Computed values

| Formula | Symmetry | System | Theory | Result |
|---|---|---|---|---|
| BaSrHf2O6 | Imm2 | at 5 GPa | r²SCAN | softest optical mode frequency at q = 0 (negative if unstable) 21.19 cm^-1; mean electronic dielectric constant ε∞ 4.227; n_avg (long-wavelength limit, mean over directions) 2.056 |
| AlIn2P2As | I-4m2 | - | GGA-PBE | volume per atom 25 Å³/atom |